First-principles data

Crystal; Space group; Theory; Result
triclinic YTa₃O₉; P1, no. 1; r²SCAN; "shortest Ta–O bond length 1.88 Å; shortest Y–O bond length 2.30 Å"
orthorhombic Ti₅V; Amm2, no. 38; r²SCAN; "shortest Ti–V bond length 2.72 Å; distance between nearest titanium atoms 2.73 Å"
rhombohedral RbNa₂PuF₆; R3, no. 146; r2SCAN+U; "shortest Na–F bond length 2.23 Å; shortest Pu–F bond length 2.30 Å; shortest Rb–F bond length 2.73 Å"
cubic HfZrMnCo; F-43m, no. 216; r²SCAN; "shortest Hf–Mn bond length 2.74 Å; shortest Zr–Co bond length 2.74 Å"
orthorhombic Pr₂Tl; Pmmn, no. 59; r²SCAN; "shortest Pr–Tl bond length 3.16 Å; distance between nearest praseodymium atoms 3.25 Å"
ScMg2In; Amm2; r²SCAN; "shortest Mg–In bond length 3.00 Å; shortest Sc–In bond length 3.00 Å; distance between nearest magnesium atoms 3.08 Å; shortest Sc–Mg bond length 3.09 Å"
orthorhombic YCu₅Al; Pnma, no. 62; r²SCAN; "distance between nearest copper atoms 2.41 Å; shortest Cu–Al bond length 2.50 Å; shortest Y–Cu bond length 2.82 Å"
monoclinic Li₃Mg(CO₃)(PO₄); P2₁, no. 4; r²SCAN; "shortest C–O bond length 1.28 Å; shortest P–O bond length 1.54 Å; shortest Li–O bond length 1.95 Å; shortest Mg–O bond length 1.96 Å"
monoclinic K₂VO₂(PO₄); P2₁/c, no. 14; r²SCAN; "shortest P–O bond length 1.50 Å; shortest V–O bond length 1.62 Å; shortest K–O bond length 2.61 Å"
tetragonal CuGa₂Se₄; I-42m, no. 121; r²SCAN; "shortest Cu–Se bond length 2.41 Å; shortest Ga–Se bond length 2.42 Å"
rhombohedral RbOsF₆; R-3m, no. 166; r²SCAN; "shortest Os–F bond length 1.89 Å; shortest Rb–F bond length 2.95 Å"
rhombohedral Na₃Ba(NO₃)₄; R32, no. 155; r²SCAN; "shortest N–O bond length 1.25 Å; shortest Na–O bond length 2.32 Å; shortest Ba–O bond length 2.68 Å"
rhombohedral Na₂AgNdI₆; R3, no. 146; r2SCAN+rVV10; "shortest Ag–I bond length 2.77 Å; shortest Nd–I bond length 3.05 Å; shortest Na–I bond length 3.08 Å"
YSbBr6; C2; r2SCAN+rVV10; "shortest Y–Br bond length 2.80 Å; shortest Sb–Br bond length 2.81 Å"
monoclinic AlSe (aluminium monoselenide); C2/m, no. 12; r2SCAN+rVV10; shortest Al–Se bond length 2.44 Å
tetragonal Ti₄FeIr; P4/mmm, no. 123; r²SCAN; "shortest Ti–Fe bond length 2.58 Å; shortest Ti–Ir bond length 2.67 Å"
rhombohedral Na₂LiBiI₆; R3, no. 146; r2SCAN+rVV10; "shortest Li–I bond length 2.97 Å; shortest Bi–I bond length 3.07 Å; shortest Na–I bond length 3.13 Å"
hexagonal La₅Si₃O; P6₃/mcm, no. 193; r²SCAN; "shortest La–O bond length 2.65 Å; shortest La–Si bond length 3.10 Å"
cubic Rb₄CdNp₃O₁₂; Im-3m, no. 229; r²SCAN; "shortest Np–O bond length 1.94 Å; shortest Cd–O bond length 2.36 Å; shortest Rb–O bond length 3.03 Å"
tetragonal WPd₂; I4/mmm, no. 139; r²SCAN; shortest W–Pd bond length 2.74 Å
CsSiB3O7; Pna21; r²SCAN; "shortest B–O bond length 1.34 Å; shortest Si–O bond length 1.61 Å; shortest Cs–O bond length 3.02 Å"
V6GaSb; Pm-3; r²SCAN; "distance between nearest vanadium atoms 2.34 Å; shortest V–Ga bond length 2.69 Å; shortest V–Sb bond length 2.73 Å"
Tl2NpF6; Cmcm; r²SCAN; "shortest Np–F bond length 2.18 Å; shortest Tl–F bond length 2.83 Å"
double perovskite NaLaFeWO₆; -; r2SCAN+U; "shortest W–O bond length 1.82 Å; shortest Fe–O bond length 2.03 Å; shortest Na–O bond length 2.39 Å; shortest La–O bond length 2.41 Å"
Y6CuTe5; C2/m; r2SCAN+rVV10; "shortest Y–Cu bond length 2.75 Å; shortest Y–Te bond length 3.07 Å"
Sr2Pd3Ge; R-3m; r²SCAN; "shortest Pd–Ge bond length 2.70 Å; shortest Sr–Pd bond length 3.11 Å"
tetragonal PdZnInGa; I4mm, no. 107; r²SCAN; "shortest Pd–Ga bond length 2.60 Å; shortest Pd–Zn bond length 2.66 Å; shortest In–Ga bond length 2.70 Å"
cubic CaAgAuIn; F-43m, no. 216; r²SCAN; "shortest Ag–In bond length 3.02 Å; shortest Ca–Ag bond length 3.02 Å; shortest Ca–Au bond length 3.02 Å"
triclinic KRhHF₆; P1, no. 1; r²SCAN; "shortest H–F bond length 1.08 Å; shortest Rh–F bond length 1.86 Å; shortest K–F bond length 2.65 Å"
monoclinic Na₂CuMnO₄; P2/m, no. 10; r2SCAN+U; "shortest Cu–O bond length 1.86 Å; shortest Mn–O bond length 1.91 Å; shortest Na–O bond length 2.32 Å"
ZrTiSb; P4/nmm; r²SCAN; "distance between nearest titanium atoms 2.80 Å; shortest Ti–Sb bond length 2.83 Å; shortest Zr–Sb bond length 2.93 Å"
rhombohedral K₂PmInCl₆; R3, no. 146; r2SCAN+rVV10; "shortest Pm–Cl bond length 2.71 Å; shortest In–Cl bond length 3.05 Å; shortest K–Cl bond length 3.06 Å"